1. RbRaF6 (space group P-3): HISS (remark: doubtful: it includes the strain energy of another functional's geometry) energy relative to the Pm-3 ordering -221.7 meV per atom
2. K2CoTe2 (space group Ibam), no spin: vdW-DF2 calculated bandgap energy 0.0 eV
3. copper aluminum selenide (CuAlSe2) (space group Fdd2, no. 43): hybrid DFT (HSE06) calculated bandgap energy 2.3 eV [observed: CuAlSe2 (phase not stated): band gap 2.65 eV (110 K, direct, A transition, phase-shift-difference spectroscopy)]
4. Nb-Rh-Zn compound NbRh2Zn (space group Fm-3m, no. 225): MACE-MPA-0 (machine-learned potential) cell volume per atom 15 Å3/atom